Simulation summary

Task: estimate the PBE result for Rb2FCl (P4/mmm, No. 123).
Answer: electron band mass 0.47 m_0

Task: estimate the PBE result for a 2D sheet of MoWS4 (-1.5% uniaxial strain along a shortest lattice vector).
Answer: electron band mass 0.42 m_0

Task: estimate the PBEsol result for a 2D sheet of Bi2S3 (+1.5% uniaxial strain along a shortest lattice vector).
Answer: electron band mass 0.14 m_0

Q: What does mBJ give for TiHfPb2O6 (P4/mmm, No. 123) (remark: doubtful)?
A: The electron band mass is 0.99 m_0.

Q: What does PBE+D3(BJ) give for Si3Ge3N8 (R3, No. 146) (+3% uniaxial strain along [0001])?
A: The electron band mass is 0.32 m_0.

Q: What does optB88-vdW give for HfGeSi4N8 (R3m)?
A: The electron band mass is 0.35 m_0.

Q: What does PBEsol give for MgSrS2 (R-3m, No. 166)?
A: The electron band mass is 0.42 m_0.

Q: What does PBEsol give for TaBiPb2O6 (Amm2, No. 38)?
A: The electron band mass is 0.52 m_0.

Q: What does PBEsol give for Ba2AlTaO6 (P4/mmm) (+2% biaxial strain in the (100) plane) (remark: doubtful)?
A: The electron band mass is 0.42 m_0.

Q: What does SCAN give for Sn3MgO4 (P4mm, No. 99) (at 0.5 GPa)?
A: The electron band mass is 0.45 m_0.

Task: estimate the PBEsol result for TiS2 (I-42d, No. 122).
Answer: electron band mass 1.28 m_0
Measurements on TiS2 (C6 (CdI2 type), P-3m1) find an electron mass of 1.5 m_e (9e+20 carriers per cm³, 298 K, n-type, slightly Ti-rich).

Task: estimate the r2SCAN result for TiHfSi2O8 (Immm, No. 71).
Answer: electron band mass 0.90 m_0

Task: estimate the vdW-DF2 result for ZnCd4MgS6 (P3m1, No. 156) (+1.2% biaxial strain in the (10-10) plane).
Answer: electron band mass 0.16 m_0

Task: estimate the r2SCAN+D3(BJ) result for Ge3SiO8 (R-3, No. 148) (+2.4% biaxial strain in the (0001) plane, other dimensions held).
Answer: electron band mass 0.20 m_0

Q: What does r2SCAN+D3(BJ)-ATM give for kappa-Al2O3 (-1% biaxial strain in the (001) plane)?
A: The electron band mass is 0.40 m_0.

Task: estimate the mBJ result for Mg2SSe (R-3m, No. 166) (-1.2% biaxial strain in the (11-20) plane).
Answer: electron band mass 0.36 m_0

Task: estimate the GLLB-SC result for W2Li2O7 (P-1, No. 2) (+2% biaxial strain in the (001) plane) (remark: doubtful).
Answer: electron band mass 4.10 m_0

Q: What does r2SCAN give for SnK2BrClI4 (I4mm, No. 107)?
A: The electron band mass is 0.29 m_0.

Task: estimate the optB86b-vdW result for Ti3HfO8 (C2/m, No. 12) (-1.5% uniaxial strain along [001]) (remark: doubtful).
Answer: electron band mass 0.95 m_0

Task: estimate the PBEsol result for Ti2ZrPb3O9 (P4mm, No. 99) (+1% biaxial strain in the (001) plane).
Answer: electron band mass 0.81 m_0

Q: What does PBE+D3(BJ) give for Mo3WS6Se2 (Cm, No. 8) (at 6 GPa) (remark: doubtful)?
A: The electron band mass is 0.46 m_0.

Q: What does mBJ give for LaSbSc2O6 (R32) (at 16 GPa)?
A: The electron band mass is 0.44 m_0.

Task: estimate the PBEsol result for a sheet of WSeTe (+2% uniaxial strain in its plane, at right angles to a shortest lattice vector).
Answer: electron band mass 0.32 m_0

Q: What does LDA give for Al3InN4 (I4/mmm) (on the lattice of Sc3InN4) (remark: doubtful)?
A: The electron band mass is 0.28 m_0.

Task: estimate the LDA result for a 2D sheet of Mo2S3Se.
Answer: electron band mass 0.51 m_0

Task: estimate the PBE result for ScSb3Se3Te3 (Cm, No. 8) (at 1 GPa) (remark: doubtful).
Answer: electron band mass 0.33 m_0

Task: estimate the TPSS result for ZnCdSe2 (P3m1, No. 156).
Answer: electron band mass 0.09 m_0

Q: What does rev-vdW-DF2 give for CrMoO6 (P21/m) (-1.5% biaxial strain in the (001) plane)?
A: The electron band mass is 1.37 m_0.

Task: estimate the GLLB-SC result for Ge4SSe2Te (Pm, No. 6) (-2.25% uniaxial strain along [010]).
Answer: electron band mass 0.28 m_0

Task: estimate the PBE result for rhombohedral TiBaO3 (+3% biaxial strain in the (0001) plane, other dimensions held).
Answer: electron band mass 1.85 m_0
In the lab, TiBaO3 (P4mm) shows an electron mass of 6.5 m_e (n-type).

Task: estimate the rSCAN result for Ge7Si3 (R3m, No. 160) (at 2 GPa).
Answer: electron band mass 0.25 m_0

Task: estimate the PBEsol result for γ-TaNO.
Answer: electron band mass 1.12 m_0